Computed values

Q: What does r2SCAN+D4 give for hexagonal Sb2Te (along: 0 0 1)?
A: The ideal tensile strength is 1.1 GPa and the tensile strain at maximum stress is 16 %.

Task: estimate the r²SCAN result for LaScGe (space group I4/mmm) (along: 0 0 1).
Answer: ideal tensile strength 5.6 GPa and tensile strain at maximum stress 12 %

Q: What does r²SCAN give for RhPd23Sb12Te12 (space group R3) (along: 0 0 1)?
A: The ideal tensile strength is 7.5 GPa and the tensile strain at maximum stress is 14 %.